According to r²SCAN+rVV10, RhAl₃O₆ (P2₁/c, no. 14) has an average volume per atom of 10 Å³ per atom.

At the r2SCAN level, Pt₃CaP₂F₂ (C2/m, no. 12) (no spin) shows an E_form of -1.9 eV atom⁻¹.